First-principles data

With DFT (LDA), we obtain for AgInS2 (P3m1) (on the lattice of AgInSe2) a mean Fermi velocity of 2.787 10⁵ m/s.
With optPBE-vdW, we obtain for the Eu-Ni compound EuNi (Cmcm) a mean Fermi velocity of 0.450 10⁵ m/s, a spin polarisation near the Fermi level of 93.21 % and a largest spin moment on one atom of 6.554 μB.
Calculations on the Pd-Au-Ga compound PdAuGa2 (P4/mmm) with mBEEF (remark: doubtful) yield a mean Fermi velocity of 10.05 10⁵ m/s.
With DFT-PBEsol, we obtain for GdSn3 (Pm-3m) (remark: not the ground state; doubtful) a mean Fermi velocity of 5.268 10⁵ m/s.
With LAK, we obtain for L12 YPt3 (Pm-3m) (remark: doubtful) a mean Fermi velocity of 4.180 10⁵ m/s.
With GW (G0W0@PBE), we obtain for anti-CdI2-type Ta2C (+3.38% shear, axes [1-100] and [0001]) a mean Fermi velocity of 4.215 10⁵ m/s.
Calculations on BaNi2Si (R3m) with r2SCAN+rVV10 (remark: doubtful) yield a mean Fermi velocity of 3.531 10⁵ m/s.
With r2SCAN+D3(BJ), we obtain for the In-Bi compound InBi (P-6m2) (+1% strain applied along the [0001] axis) a mean Fermi velocity of 10.15 10⁵ m/s.
With DFT-r2SCAN, we obtain for the Rh-Cu-Al compound Rh2CuAl (P2/m) (with the lattice vectors of Ni2CuAl) (remark: doubtful) a mean Fermi velocity of 5.221 10⁵ m/s.
Calculations on Cu3Au-type TiPt3 (-0.5% strain applied along the [001] axis) with TPSS yield a mean Fermi velocity of 2.392 10⁵ m/s, an energy relative to the unstrained cell of 0.300 meV/atom and a uniaxial stress, positive in tension of -1.105 GPa.
Calculations on vanadium carbide (V2C) (P-3m1) with WC (remark: doubtful) yield a mean Fermi velocity of 2.088 10⁵ m/s.
With DFT-r2SCAN, we obtain for PbSe (Pm-3m) a mean Fermi velocity of 4.293 10⁵ m/s.
With DFT-r2SCAN, we obtain for the Yb-Pd-Pt compound YbPd2Pt (P4/mmm) (+1.6% (001) biaxial strain) (remark: doubtful) a mean Fermi velocity of 0.693 10⁵ m/s and a mean in-plane stress, positive in tension of 2.671 GPa.
With DFT (LDA), we obtain for γ-ZrH (-0.8% (001) biaxial strain) (remark: doubtful) a mean Fermi velocity of 3.200 10⁵ m/s.
Calculations on L12 Ni3Sn (Pm-3m) (+1.2% uniaxial strain along [001]) with DFT (LDA) yield a mean Fermi velocity of 1.449 10⁵ m/s.
With DFT (LDA), we obtain for the Nb-Pt compound NbPt (P4/nmm) (with the lattice vectors of NbCu) (remark: doubtful) a mean Fermi velocity of 4.657 10⁵ m/s.